Calculated properties

Task: estimate the DFT (r2SCAN) result for PtNb5Ta6 (Immm, #71).
Answer: plasma frequency 5.47 eV, root mean square (RMS) electron velocity on the Fermi surface 4.76 ×10⁵ m/s, ρλ 8.43 ×10⁻¹⁶ Ω m², lowest plasma frequency ω_p 4.83 eV, maximum plasma frequency 6.57 eV and ρλ product along the best axis 6.34 ×10⁻¹⁶ Ω m²

Task: estimate the DFT (r2SCAN) result for V2AuGa (P4/mmm).
Answer: plasma frequency 4.10 eV, root mean square (RMS) electron velocity on the Fermi surface 5.46 ×10⁵ m/s, ρλ 17.1 ×10⁻¹⁶ Ω m², lowest plasma frequency ω_p 3.07 eV, maximum plasma frequency 4.52 eV and ρλ product along the best axis 13.8 ×10⁻¹⁶ Ω m²

Task: estimate the r2SCAN+rVV10 result for GaLa3O (Pm-3m, #221).
Answer: plasma frequency 4.00 eV, root mean square (RMS) electron velocity on the Fermi surface 5.44 ×10⁵ m/s and ρλ 17.0 ×10⁻¹⁶ Ω m²

Task: estimate the DFT (r2SCAN) result for Cu2Pd3Y (P6/mmm, #191).
Answer: plasma frequency 4.48 eV, root mean square (RMS) electron velocity on the Fermi surface 5.24 ×10⁵ m/s, ρλ 13.8 ×10⁻¹⁶ Ω m², lowest plasma frequency ω_p 3.99 eV, maximum plasma frequency 5.34 eV and ρλ product along the best axis 11.0 ×10⁻¹⁶ Ω m²

Task: estimate the DFT (r2SCAN) result for Ag4Sr3Ba (Pm, #6).
Answer: plasma frequency 3.15 eV, root mean square (RMS) electron velocity on the Fermi surface 4.73 ×10⁵ m/s, ρλ 24.6 ×10⁻¹⁶ Ω m², lowest plasma frequency ω_p 2.60 eV, maximum plasma frequency 3.49 eV and ρλ product along the best axis 20.9 ×10⁻¹⁶ Ω m²

Task: estimate the DFT (r2SCAN) result for MoTi2 (Pnma, #62).
Answer: plasma frequency 2.86 eV, root mean square (RMS) electron velocity on the Fermi surface 2.11 ×10⁵ m/s, ρλ 14.2 ×10⁻¹⁶ Ω m², lowest plasma frequency ω_p 2.67 eV, maximum plasma frequency 2.99 eV and ρλ product along the best axis 13.1 ×10⁻¹⁶ Ω m²

Task: estimate the DFT (r2SCAN) result for PdPt12Cu3 (P4/mmm).
Answer: plasma frequency 5.61 eV, root mean square (RMS) electron velocity on the Fermi surface 4.50 ×10⁵ m/s, ρλ 7.87 ×10⁻¹⁶ Ω m², lowest plasma frequency ω_p 5.41 eV, maximum plasma frequency 5.70 eV and ρλ product along the best axis 7.62 ×10⁻¹⁶ Ω m²

Task: estimate the DFT (r2SCAN) result for Zr4Hf5Sc2 (C2/m, #12).
Answer: plasma frequency 3.20 eV, root mean square (RMS) electron velocity on the Fermi surface 2.49 ×10⁵ m/s, ρλ 13.1 ×10⁻¹⁶ Ω m², lowest plasma frequency ω_p 3.14 eV, maximum plasma frequency 3.32 eV and ρλ product along the best axis 12.6 ×10⁻¹⁶ Ω m²